Simulation summary

At the MVS level, the (001) face of orthorhombic Au1 Pd8 Sn2 in No. 71 (12.0 Å slab) shows a computed band gap Eg of 0.00 eV.

At the HSE06 level, the (100) surface of SrSnS2 in Pmn21 (10.4 Å film) shows a computed band gap Eg of 1.01 eV.

At the PBEsol level, triclinic Ag1 Cu1 Ge1 S3 in No. 1 shows a computed band gap Eg of 0.00 eV.

At the HSE06 level, the (112̄0) face of trigonal Ca1 Cu2 S2 in No. 164 (15.4 Å slab) shows a computed band gap Eg of 2.28 eV.

According to HSE06, a two-dimensional crystal of orthorhombic Se1 Si2 in No. 63 (1 ML) has a computed band gap Eg of 0.77 eV.

At the HSE06 level, the (101̄0) face of trigonal Fe4 Mo1 Ta1 in No. 164 (4.0 Å slab) shows a computed band gap Eg of 0.00 eV.

At the PBEsol level, ZrTi3Co2Ge2 in Pm shows a computed band gap Eg of 0.00 eV.

According to HISS, the (10-10) surface of BaPdIn in P-62m (6.7 Å film) has a computed band gap Eg of 0.00 eV.